First-principles data

Q: What does HSE03 give for trigonal Cd<sub>3</sub>Ni<sub>2</sub> in P-3m1 (remark: without LO-TO splitting)?
A: The highest optical phonon frequency at Γ is 202 cm-1.

Task: estimate the DFT (r2SCAN) result for rhombohedral Pd<sub>3</sub>Se<sub>2</sub> in R32.
Answer: formation enthalpy -0.32 eV atom⁻¹